DFT results

| formula | theory | remark | result |
|---|---|---|---|
| oxygen on a monolayer of Al on Ag on Al(111) at -0.5% strain | PET-MAD (a learned potential) | - | O adsorption energy at 1/4 ML coverage -5.33 eV; differential adsorption energy of oxygen on going from 1/4 to 1/2 monolayer -5.75 eV; differential O chemisorption energy (1/2 → 1 ML) -6.37 eV; O–surface stretching frequency at 1/4 ML 409 cm-1 |
| oxygen adsorbed on Ag(111) strained by +4% | PET-MAD (a learned potential) | - | O adsorption energy at 1/4 ML coverage -1.64 eV; differential adsorption energy of oxygen on going from 1/4 to 1/2 monolayer -0.499 eV; differential O chemisorption energy (1/2 → 1 ML) 0.864 eV; O–surface stretching frequency at 1/4 ML 313 cm-1 |
| oxygen adsorbed on Ni(111) strained by +4% | the mean of r2SCAN and BEEF-vdW | - | O adsorption energy at 1/4 ML coverage -2.55 eV; differential adsorption energy of oxygen on going from 1/4 to 1/2 monolayer -1.76 eV; differential O chemisorption energy (1/2 → 1 ML) -0.373 eV; energy cost of switching the first and second atomic layers with O on the surface 0.00 eV atom⁻¹ |
| oxygen adsorbed on Pt(111) strained by -3% | the mean of r2SCAN and BEEF-vdW | the structure didn't stay intact | O adsorption energy at 1/4 ML coverage -0.766 eV; differential adsorption energy of oxygen on going from 1/4 to 1/2 monolayer -0.399 eV; differential O chemisorption energy (1/2 → 1 ML) 1.40 eV; adsorbate-induced work function change at 1/4 ML 0.12 eV; O–surface stretching frequency at 1/4 ML 482 cm-1; energy cost of switching the first and second atomic layers with O on the surface 0.00 eV atom⁻¹ |
| oxygen adsorbed on +0.5%-strained Pt(111) with a subsurface Ir layer | RPA (GPAW, cutoff ev: 380, free layers: 2, layers: 5) | - | O adsorption energy at 1/4 ML coverage -1.21 eV; differential adsorption energy of oxygen on going from 1/4 to 1/2 monolayer -0.642 eV; differential O chemisorption energy (1/2 → 1 ML) 0.256 eV |
| oxygen on a monolayer of Ni on Co on Ni(111) | r2SCAN (our DFT code) | - | O adsorption energy at 1/4 ML coverage -2.18 eV; differential adsorption energy of oxygen on going from 1/4 to 1/2 monolayer -1.45 eV; differential O chemisorption energy (1/2 → 1 ML) 0.188 eV; adsorbate-induced work function change at 1/4 ML 0.90 eV; O–surface stretching frequency at 1/4 ML 503 cm-1 |
| oxygen adsorbed on Rh(111) strained by +3% | r2SCAN (our DFT code, four layers) | - | O adsorption energy at 1/4 ML coverage -2.25 eV; O–surface stretching frequency at 1/4 ML 417 cm-1 |
| chemisorbed O on 1 ML of Mo on Cu-covered Pt(111) strained by -2.5% | PET-MAD (a learned potential) | - | O adsorption energy at 1/4 ML coverage -5.37 eV; differential adsorption energy of oxygen on going from 1/4 to 1/2 monolayer -5.10 eV; differential O chemisorption energy (1/2 → 1 ML) -4.61 eV; O–surface stretching frequency at 1/4 ML 512 cm-1 |
| oxygen on Os(0001) at -1% strain | HSE06 (our DFT code) | - | O adsorption energy at 1/4 ML coverage -2.36 eV; differential adsorption energy of oxygen on going from 1/4 to 1/2 monolayer -1.98 eV; adsorbate-induced work function change at 1/4 ML 0.02 eV |
| oxygen on the (111) face of thorium | the mean of r2SCAN and BEEF-vdW | - | O adsorption energy at 1/4 ML coverage -5.42 eV; differential adsorption energy of oxygen on going from 1/4 to 1/2 monolayer -5.37 eV; differential O chemisorption energy (1/2 → 1 ML) -5.38 eV; adsorbate-induced work function change at 1/4 ML -0.0034 eV; O–surface stretching frequency at 1/4 ML 350 cm-1; energy cost of switching the first and second atomic layers with O on the surface 0.00 eV atom⁻¹ |
| O adlayer on a monolayer Pt film atop V on the Al(111) substrate | PET-MAD (a learned potential) | - | O adsorption energy at 1/4 ML coverage -0.78 eV; differential adsorption energy of oxygen on going from 1/4 to 1/2 monolayer -0.408 eV; differential O chemisorption energy (1/2 → 1 ML) 0.759 eV; O–surface stretching frequency at 1/4 ML 372 cm-1 |
| O* on the Cu(111)-supported Ir monolayer with +6% applied strain | the mean of r2SCAN and BEEF-vdW | - | O adsorption energy at 1/4 ML coverage -1.90 eV; differential adsorption energy of oxygen on going from 1/4 to 1/2 monolayer -1.29 eV; differential O chemisorption energy (1/2 → 1 ML) -0.232 eV; adsorbate-induced work function change at 1/4 ML 0.15 eV; O–surface stretching frequency at 1/4 ML 532 cm-1; energy cost of switching the first and second atomic layers with O on the surface -0.056 eV atom⁻¹ |